gas-phase reaction WO2Cl2 + NH3 → WO2Cl(NH2) + HCl / transition-state theory on PBE0-D3(BJ) (remark: not checked against measurements; the barrier from the reactants' complex may be much higher) / log10(k_obs/s⁻¹) under pseudo-first-order conditions, 100 Pa co-reactant, 200 °C -3.2 / log10(k_obs/s⁻¹) under pseudo-first-order conditions, 100 Pa co-reactant, 300 °C -2.2 / log10(k_obs/s⁻¹) under pseudo-first-order conditions, 100 Pa co-reactant, 400 °C -1.4
gas-phase reaction BBr3 + NH3 → BBr2(NH2) + HBr / transition-state theory on ωB97M-V//PBE0-D3(BJ) (remark: not checked against measurements; the barrier from the reactants' complex may be much higher) / log10(k_obs/s⁻¹) under pseudo-first-order conditions, 100 Pa co-reactant, 200 °C 2.2 / log10(k_obs/s⁻¹) under pseudo-first-order conditions, 100 Pa co-reactant, 300 °C 2.3 / log10(k_obs/s⁻¹) under pseudo-first-order conditions, 100 Pa co-reactant, 400 °C 2.3
gas-phase reaction Sc(NMe2)3 + NH3 → Sc(NH2)(NMe2)2 + HNMe2 / transition-state theory on r2SCAN-D4//PBE0-D3(BJ) (remark: not checked against measurements; the saddle lies below the separated products; the reactants first form a complex; the barrier from the reactants' complex may be much higher; at the collision or kT/h limit) / log10(k_obs/s⁻¹) under pseudo-first-order conditions, 100 Pa co-reactant, 400 °C 6.9
gas-phase reaction Ir(thd)(CO)2 + H2 → IrH(CO)2 + Hthd, thd: 2,2,6,6-tetramethyl-3,5-heptanedionato / transition-state theory on ωB97M(2)//PBE0-D3(BJ) (remark: not checked against measurements; the saddle lies below the separated products; oxidative addition wasn't searched) / log10(k_obs/s⁻¹) under pseudo-first-order conditions, 100 Pa co-reactant, 200 °C -11.0 / log10(k_obs/s⁻¹) under pseudo-first-order conditions, 100 Pa co-reactant, 300 °C -7.9 / log10(k_obs/s⁻¹) under pseudo-first-order conditions, 100 Pa co-reactant, 400 °C -6.0
gas-phase reaction Co(iPr-amd)3 + H2O → Co(OH)(iPr-amd)2 + HiPr-amd, iPr-amd: N,N'-diisopropylacetamidinato / transition-state theory on ωB97M(2)//PBE0-D3(BJ) (remark: not checked against measurements; the saddle lies below the separated products; a ground state's spin is unsure; the products need a change of spin; the barrier from the reactants' complex may be much higher) / log10(k_obs/s⁻¹) under pseudo-first-order conditions, 100 Pa co-reactant, 200 °C -8.5 / log10(k_obs/s⁻¹) under pseudo-first-order conditions, 100 Pa co-reactant, 300 °C -6.6 / log10(k_obs/s⁻¹) under pseudo-first-order conditions, 100 Pa co-reactant, 400 °C -5.3
gas-phase reaction VOCl3 + HF → VOFCl2 + HCl / transition-state theory on ωB97M-V//PBE0-D3(BJ) (remark: not checked against measurements; the barrier from the reactants' complex may be much higher) / log10(k_obs/s⁻¹) under pseudo-first-order conditions, 100 Pa co-reactant, 200 °C -2.2 / log10(k_obs/s⁻¹) under pseudo-first-order conditions, 100 Pa co-reactant, 300 °C -1.2 / log10(k_obs/s⁻¹) under pseudo-first-order conditions, 100 Pa co-reactant, 400 °C -0.6
the gas-phase reaction Ti(OMe)4 + HF → TiF(OMe)3 + MeOH / transition-state theory on PBE0-D3(BJ) (remark: not checked against measurements; the reactants first form a complex; the barrier from the reactants' complex may be much higher) / log10(k_obs/s⁻¹) under pseudo-first-order conditions, 100 Pa co-reactant, 200 °C 5.1 / log10(k_obs/s⁻¹) under pseudo-first-order conditions, 100 Pa co-reactant, 300 °C 4.7 / log10(k_obs/s⁻¹) under pseudo-first-order conditions, 100 Pa co-reactant, 400 °C 4.5
gas-phase reaction ZrCp(NMe2)3 + NH3 → ZrCp(NH2)(NMe2)2 + HNMe2 / transition-state theory on PBE0-D3(BJ) (remark: not checked against measurements; the barrier from the reactants' complex may be much higher) / log10(k_obs/s⁻¹) under pseudo-first-order conditions, 100 Pa co-reactant, 200 °C -1.1 / log10(k_obs/s⁻¹) under pseudo-first-order conditions, 100 Pa co-reactant, 300 °C -0.6 / log10(k_obs/s⁻¹) under pseudo-first-order conditions, 100 Pa co-reactant, 400 °C -0.2
the gas-phase reaction Mo(NMe2)4 + HF → MoF(NMe2)3 + HNMe2 / transition-state theory on ωB97M(2)//ωB97M-V (remark: not checked against measurements; the reactants first form a complex; a lower saddle may have been missed; the barrier from the reactants' complex may be much higher; at the collision or kT/h limit) / log10(k_obs/s⁻¹) under pseudo-first-order conditions, 100 Pa co-reactant, 200 °C 6.9
the gas-phase reaction CoF2 + SiH4 → CoHF + SiH3F / transition-state theory on ωB97M-V//PBE0-D3(BJ) (remark: not checked against measurements; oxidative addition wasn't searched) / log10(k_obs/s⁻¹) under pseudo-first-order conditions, 100 Pa co-reactant, 200 °C 1.9 / log10(k_obs/s⁻¹) under pseudo-first-order conditions, 100 Pa co-reactant, 300 °C 2.2 / log10(k_obs/s⁻¹) under pseudo-first-order conditions, 100 Pa co-reactant, 400 °C 2.5
gas-phase reaction InMe2(dmp) + NH3 → InMe(NH2)(dmp) + CH4, dmp: 3-dimethylaminopropyl / transition-state theory on r2SCAN-D4//PBE0-D3(BJ) (remark: not checked against measurements; the barrier from the reactants' complex may be much higher) / log10(k_obs/s⁻¹) under pseudo-first-order conditions, 100 Pa co-reactant, 200 °C -6.6 / log10(k_obs/s⁻¹) under pseudo-first-order conditions, 100 Pa co-reactant, 300 °C -5.0 / log10(k_obs/s⁻¹) under pseudo-first-order conditions, 100 Pa co-reactant, 400 °C -3.9
the gas-phase reaction SiEt4 + H2O → SiEt3(OH) + C2H6 / transition-state theory on ωB97M(2)//PBE0-D3(BJ) (remark: not checked against measurements; the barrier from the reactants' complex may be much higher) / log10(k_obs/s⁻¹) under pseudo-first-order conditions, 100 Pa co-reactant, 200 °C -21.0 / log10(k_obs/s⁻¹) under pseudo-first-order conditions, 100 Pa co-reactant, 300 °C -16.8 / log10(k_obs/s⁻¹) under pseudo-first-order conditions, 100 Pa co-reactant, 400 °C -13.9
gas-phase reaction Mg(OEt)2 + NH3 → Mg(NH2)(OEt) + EtOH / transition-state theory on PBE0-D3(BJ) (remark: not checked against measurements; the saddle lies below the separated products; the reactants first form a complex; the barrier from the reactants' complex may be much higher) / log10(k_obs/s⁻¹) under pseudo-first-order conditions, 100 Pa co-reactant, 200 °C 2.2 / log10(k_obs/s⁻¹) under pseudo-first-order conditions, 100 Pa co-reactant, 300 °C 3.3 / log10(k_obs/s⁻¹) under pseudo-first-order conditions, 100 Pa co-reactant, 400 °C 4.2
the gas-phase reaction SiH3(NsBu2) + H2O → SiH2(NsBu2)(OH) + H2 / transition-state theory on ωB97M(2)//PBE0-D3(BJ) (remark: not checked against measurements; the barrier from the reactants' complex may be much higher) / log10(k_obs/s⁻¹) under pseudo-first-order conditions, 100 Pa co-reactant, 200 °C -13.8 / log10(k_obs/s⁻¹) under pseudo-first-order conditions, 100 Pa co-reactant, 300 °C -11.1 / log10(k_obs/s⁻¹) under pseudo-first-order conditions, 100 Pa co-reactant, 400 °C -9.2
gas-phase reaction PBr3 + H2O → PBr2(OH) + HBr / transition-state theory on ωB97M(2)//PBE0-D3(BJ) (remark: not checked against measurements; the barrier from the reactants' complex may be much higher) / log10(k_obs/s⁻¹) under pseudo-first-order conditions, 100 Pa co-reactant, 200 °C -17.3 / log10(k_obs/s⁻¹) under pseudo-first-order conditions, 100 Pa co-reactant, 300 °C -13.8 / log10(k_obs/s⁻¹) under pseudo-first-order conditions, 100 Pa co-reactant, 400 °C -11.4
the gas-phase reaction SbBr3 + H2O → SbBr2(OH) + HBr / transition-state theory on r2SCAN-D4//PBE0-D3(BJ) (remark: not checked against measurements; the saddle lies below the separated products; the barrier from the reactants' complex may be much higher) / log10(k_obs/s⁻¹) under pseudo-first-order conditions, 100 Pa co-reactant, 200 °C -1.2 / log10(k_obs/s⁻¹) under pseudo-first-order conditions, 100 Pa co-reactant, 300 °C -0.5 / log10(k_obs/s⁻¹) under pseudo-first-order conditions, 100 Pa co-reactant, 400 °C 0.0
gas-phase reaction RuCp(allyl)(CO) + H2 → RuCpH(CO) + propene / transition-state theory on r2SCAN-D4//PBE0-D3(BJ) (remark: not checked against measurements; oxidative addition wasn't searched) / log10(k_obs/s⁻¹) under pseudo-first-order conditions, 100 Pa co-reactant, 200 °C -14.3 / log10(k_obs/s⁻¹) under pseudo-first-order conditions, 100 Pa co-reactant, 300 °C -11.0 / log10(k_obs/s⁻¹) under pseudo-first-order conditions, 100 Pa co-reactant, 400 °C -8.7
the gas-phase reaction AsCl3 + NH3 → AsCl2(NH2) + HCl / transition-state theory on PBE0-D3(BJ) (remark: not checked against measurements; the saddle lies below the separated products; the barrier from the reactants' complex may be much higher) / log10(k_obs/s⁻¹) under pseudo-first-order conditions, 100 Pa co-reactant, 200 °C 0.1 / log10(k_obs/s⁻¹) under pseudo-first-order conditions, 100 Pa co-reactant, 300 °C 0.6 / log10(k_obs/s⁻¹) under pseudo-first-order conditions, 100 Pa co-reactant, 400 °C 0.9
the gas-phase reaction Pt(MeCp)Me3 + H2 → Pt(MeCp)HMe2 + CH4 / transition-state theory on PBE0-D3(BJ) (remark: not checked against measurements; oxidative addition wasn't searched) / log10(k_obs/s⁻¹) under pseudo-first-order conditions, 100 Pa co-reactant, 200 °C -13.9 / log10(k_obs/s⁻¹) under pseudo-first-order conditions, 100 Pa co-reactant, 300 °C -10.7 / log10(k_obs/s⁻¹) under pseudo-first-order conditions, 100 Pa co-reactant, 400 °C -8.6
gas-phase reaction Ta(NtBu)(NMe2)3 + H2O → Ta(NtBu)(NMe2)2(OH) + HNMe2 / transition-state theory on CCSD(T)//PBE0-D3(BJ) (remark: not checked against measurements; the reactants first form a complex; the barrier from the reactants' complex may be much higher) / log10(k_obs/s⁻¹) under pseudo-first-order conditions, 100 Pa co-reactant, 200 °C 3.0 / log10(k_obs/s⁻¹) under pseudo-first-order conditions, 100 Pa co-reactant, 300 °C 2.8 / log10(k_obs/s⁻¹) under pseudo-first-order conditions, 100 Pa co-reactant, 400 °C 2.8
gas-phase reaction WO2I2 + H2 → WO2HI + HI / transition-state theory on ωB97M-V//PBE0-D3(BJ) (remark: not checked against measurements) / log10(k_obs/s⁻¹) under pseudo-first-order conditions, 100 Pa co-reactant, 200 °C -12.1 / log10(k_obs/s⁻¹) under pseudo-first-order conditions, 100 Pa co-reactant, 300 °C -9.3 / log10(k_obs/s⁻¹) under pseudo-first-order conditions, 100 Pa co-reactant, 400 °C -7.3
gas-phase reaction BiBr3 + H2O → BiBr2(OH) + HBr / transition-state theory on ωB97M(2)//ωB97M-V (remark: not checked against measurements; the saddle lies below the separated products; the barrier from the reactants' complex may be much higher) / log10(k_obs/s⁻¹) under pseudo-first-order conditions, 100 Pa co-reactant, 200 °C -3.4 / log10(k_obs/s⁻¹) under pseudo-first-order conditions, 100 Pa co-reactant, 300 °C -2.3 / log10(k_obs/s⁻¹) under pseudo-first-order conditions, 100 Pa co-reactant, 400 °C -1.5
gas-phase reaction SrCp2 + HF → SrCpF + CpH / transition-state theory on ωB97M(2)//PBE0-D3(BJ) (remark: not checked against measurements; the saddle lies below the separated products; the reactants first form a complex; the barrier from the reactants' complex may be much higher) / log10(k_obs/s⁻¹) under pseudo-first-order conditions, 100 Pa co-reactant, 200 °C 6.6 / log10(k_obs/s⁻¹) under pseudo-first-order conditions, 100 Pa co-reactant, 300 °C 6.0 / log10(k_obs/s⁻¹) under pseudo-first-order conditions, 100 Pa co-reactant, 400 °C 5.6
gas-phase reaction Cr(acac)3 + H2O → Cr(OH)(acac)2 + Hacac, acac: acetylacetonato / transition-state theory on r2SCAN-D4//PBE0-D3(BJ) (remark: not checked against measurements; the saddle lies below the separated products; the barrier from the reactants' complex may be much higher) / log10(k_obs/s⁻¹) under pseudo-first-order conditions, 100 Pa co-reactant, 200 °C -7.2 / log10(k_obs/s⁻¹) under pseudo-first-order conditions, 100 Pa co-reactant, 300 °C -5.4 / log10(k_obs/s⁻¹) under pseudo-first-order conditions, 100 Pa co-reactant, 400 °C -4.1